Formula, Space group, System, Theory, Theoretical bandgap [eV]
Al1 Pt8(100) surface, "I4/mmm, no. 139", 4.1 Å thick, HSEsol, 0.00